- ScAl7N8 (Cm), (001) surface: DFT (r2SCAN) surface energy 2.05 J/m^2
- NbPt2 (015) (Immm): DFT (r2SCAN) surface energy 2.42 J/m^2
- Sr2LaCu4O8 (151) (Cmmm): DFT (r2SCAN) surface energy 0.93 J/m^2
- HgCd2Te3 (33-1) (Cc): r2SCAN+rVV10 surface energy 0.33 J/m^2
- CdTiO3 (Pnma), (112) surface: DFT (r2SCAN) surface energy 1.12 J/m^2
- GaTiTaO6 (013) (Pna21): DFT (r2SCAN) surface energy 1.34 J/m^2
- YHfCoAs2 (P63mc), (10-13) surface, no spin: DFT (r2SCAN) (remark: may be polar) surface energy 1.57 J/m^2
- Cu3TiTe4 (P-43m), (311) surface: DFT-PBEsol surface energy 0.55 J/m^2
- Sr2Rh7P6 (P-421m), (101) surface: DFT (r2SCAN) surface energy 1.27 J/m^2
- Hf2BC (010) (Cmcm): DFT (r2SCAN) surface energy 2.17 J/m^2
- ZrSnTe4 (041) (Cmc21): r2SCAN+rVV10 surface energy 0.24 J/m^2
- W4Mo5 (211) (I4/mmm): DFT (r2SCAN) surface energy 3.50 J/m^2
- HfZr2N4 (301) (Pnma): DFT (r2SCAN) (remark: may be polar) surface energy 1.83 J/m^2
- AsPO5 (021) (P212121): r2SCAN+rVV10 (remark: perhaps lowered by a distortion) surface energy 1.31 J/m^2
- MgGaF5 (C2/c), (11-1) surface: DFT (r2SCAN) surface energy 0.66 J/m^2
- silver thiophosphate (Ag3PS4) (Pmn21), (010) surface plane: r2SCAN+rVV10 surface energy 0.32 J/m^2
- lithium monophosphide (LiP) (P21/c), (100) surface plane: DFT (r2SCAN) surface energy 0.29 J/m^2
- scandium digermanide (ScGe2) (Cmcm), (131) surface plane: DFT (LDA) surface energy 1.34 J/m^2
- Nb4NiSi (310) (P4/mcc), no spin: DFT (r2SCAN) surface energy 2.78 J/m^2
- VW2Mo2 (310) (C2/m): DFT (r2SCAN) surface energy 3.42 J/m^2
- wurtzite gallium arsenide (21-30) (P63mc): DFT (r2SCAN) surface energy 0.64 J/m^2; vs expt.: GaAs (zinc-blende, F-43m): surface energy = 0.86 J/m² ((110) face)
- polonium dioxide (PoO2) (Fm-3m), (100) surface plane: r2SCAN+rVV10 (remark: perhaps lowered by a distortion) surface energy 0.91 J/m^2
- AgScO2 (21-30) (P63/mmc): DFT (r2SCAN) surface energy 1.08 J/m^2
- perovskite CaNbO3 (121): DFT (r2SCAN) surface energy 1.43 J/m^2
- TaRu2 (110) (Pnma): r2SCAN+rVV10 surface energy 3.33 J/m^2
- scandium pyrogermanate (Sc2Ge2O7) (Fd-3m), (331) surface plane: DFT (r2SCAN) (remark: may be polar) surface energy 1.60 J/m^2
- MgSbF5 (C2/c), (010) surface: DFT (r2SCAN) surface energy 0.26 J/m^2
- Sc2TeS2 (010) (Immm): DFT (r2SCAN) surface energy 0.41 J/m^2
- CaGdHg2 (331) (Fm-3m): DFT (r2SCAN) surface energy 0.87 J/m^2
- Ti4Co25 (I-43m), (110) surface: DFT (r2SCAN) surface energy 2.38 J/m^2
- FeNi7 (100) (Fm-3m): DFT (r2SCAN) surface energy 2.57 J/m^2
- Ge7Si25 (P1), (1-11) surface: DFT (r2SCAN) surface energy 1.43 J/m^2